Simulation summary

With DFT (PBEsol), we obtain for Ar randomly substituted for Mo in Mo (Im-3m, cubic) (3.0 per 100 lattice sites) a shortest distance from Ar to the nearest Ar of 2.57 Å, a shortest distance from Ar to the nearest Mo of 2.53 Å and a shortest distance from Mo to the nearest Mo of 2.56 Å.